At the r2SCAN meta-GGA level, V4Cr3Ir [#123] shows a L* of 81, a CIELAB a* of -1, a CIELAB yellow-blue coordinate b* of -2 and a CIELAB chroma of 2.